Simulation summary

V4C2GaSn in P-6m2 by HSE06 → mean density of states in a window of roughly ±0.2 eV centred on EF 0.403 states/eV per atom, Hill shear modulus 114.6 GPa, Hill Young's modulus EH 286.3 GPa, stiffness matrix element C11 324.6 GPa, stiffness matrix element C12 104.8 GPa, stiffness matrix element C13 136.6 GPa
A15 Mo₃Ge by LDA → mean density of states in a window of roughly ±0.2 eV centred on EF 0.514 states/eV per atom
Nb₂CoZn in P4/mmm by LDA → mean density of states in a window of roughly ±0.2 eV centred on EF 0.836 states/eV per atom, Fermi-surface average of vF 2.996 10⁵ m/s
Pu₂O₂Te in P-3m1 by PBEsol (remark: doubtful) → mean density of states in a window of roughly ±0.2 eV centred on EF 1.839 states/eV per atom, spin polarization P close to the Fermi level 99.86 %